Crystal & Symmetry & System & Method & Remark & Result \\
\hline
Ti₂TaNbGe₂ & #115 & - & HSE06 hybrid DFT & - & density of states within about 0.2 eV of the Fermi energy 0.424 states/eV per atom \\
Ga₃NP₂ & #44 & - & DFT (PBEsol) & without LO-TO splitting & highest-frequency Γ mode without LO–TO splitting 577 cm^-1 \\
BaPd₂Au & #166 & - & PET-OMAD-S (machine-learned potential) & - & modulus of rigidity (Hill average) 22.86 GPa; E_VRH 60.28 GPa; C11 147.6 GPa; C12 50.77 GPa; C13 10.61 GPa; C33 88.41 GPa \\
Ta₂NbWRu₂ & #65 & - & DFT-LDA & - & density of states within about 0.2 eV of the Fermi energy 0.753 states/eV per atom \\
Co7In & Fm-3m & - & HSE06 hybrid DFT & doubtful: the cell isn't fully relaxed & lowest ω_opt(Γ) (< 0 if imaginary) 116.8 cm^-1 \\
Ag₅InSb & #123 & - & r2SCAN meta-GGA & - & atomic volume 20 Å³/atom \\
HfNbPd & #129 & at the lattice parameters of HfNbAg & DFT-LDA & - & density of states within about 0.2 eV of the Fermi energy 0.816 states/eV per atom \\
Hf₂Ti₂O & #164 & - & DFT (PBEsol) & - & ΔHf -1.0 eV atom⁻¹ \\
CsRb₃Au₂Bi₂ & #6 & - & DFT (PBEsol) & - & ΔHf -0.4 eV atom⁻¹ \\
Ag3SbS2Te2 & C2 & - & PET-OMAD-S (machine-learned potential) & - & atomic volume 27 Å³/atom \\
HP3-SiS₂ & - & -1.6% isotropic strain within the (100) plane & sX-LDA & - & theoretical energy band gap 3.6 eV \\
AsTaO₄ & #88 & - & HISS & - & theoretical minimum direct band gap 4.111 eV \\